Crystal	Symmetry	System	Functional	Remark	Result
zircon-type YbAsO4	-	uniaxial strain ε = -1.5% along [001]	DFT-PBEsol	4f levels left out	hole mass (harmonic mean over directions) 2.612 m_e; energy relative to the unstrained cell 2.672 meV/atom; uniaxial stress, positive in tension -4.439 GPa
Cd4SnSe5	I-4, tetragonal	-	mBJ	doubtful	hole mass (harmonic mean over directions) 6.258 m_e
Rb3TcO4	I-42m	+1% uniaxial strain along [100]	DFT-PBEsol	doubtful	hole mass (harmonic mean over directions) 4.866 m_e
CsHgScCl6	P312, trigonal	-	DFT-PBEsol	doubtful	hole mass (harmonic mean over directions) 4.277 m_e
SnCl2O3S2	P3121	-	TM	-	hole mass (harmonic mean over directions) 1.172 m_e
In4Ga2Se5S	P3m1, trigonal	4 GPa	rev-vdW-DF2	-	hole mass (harmonic mean over directions) 0.199 m_e
C12H36Cl12O6S6Tc3	P-1	at 3 GPa	DFT-r2SCAN	doubtful	hole mass (harmonic mean over directions) 4.556 m_e
Hf2ZrSiO8	Cmm2	on the lattice of Hf2TiSiO8	DFT-PBEsol	-	hole mass (harmonic mean over directions) 2.133 m_e